Relaxed structures from a DFT study of the gas-phase ligand exchange WH3F3 + BH3 → WH4F2 + BH2F

They can include metastable forms and fragments. Learned potentials proposed many of the starting structures.

The products' complex (1 B, 3 F, 6 H and 1 W atoms, singlet), relaxed in ωB97X-D3(BJ):
11
pbc="F F F"
W -0.214 -0.545 0.549
F -0.296 1.354 -2.236
F -1.643 -0.843 -0.527
F 1.305 -0.014 1.392
H 0.331 -2.151 0.423
H -1.189 -0.094 1.868
H -0.651 -1.694 1.725
B 0.454 1.13 -1.13
H -0.325 1.288 -0.033
H 0.766 -0.187 -1.07
H 1.463 1.756 -0.961

An intermediate (1 B, 3 F, 6 H and 1 W atoms, singlet), relaxed in ωB97X-D3(BJ):
11
pbc="F F F"
W 0.676 0.296 0.39
F -0.378 0.443 1.862
F -0.983 0.963 -0.752
F 1.553 0.052 -1.182
H 1.29 1.87 0.579
H 1.504 -0.998 1.084
H 2.099 0.505 1.263
B -1.445 -0.492 -0.852
H -1.347 -0.863 -1.986
H -2.456 -0.632 -0.227
H -0.512 -1.146 -0.178

The reactants' complex (1 B, 3 F, 6 H and 1 W atoms, singlet), relaxed in ωB97X-D3(BJ):
11
pbc="F F F"
W -0.436 -0.714 0.131
F -0.182 -0.997 -1.649
F -2.294 -1.059 0.066
F -0.476 -0.181 1.87
H 1.111 0.241 0.039
H -0.392 -2.366 0.506
H 1.06 -1.425 0.425
B 0.534 1.443 -0.293
H -0.723 1.238 -0.359
H 0.809 2.144 0.637
H 0.99 1.675 -1.374
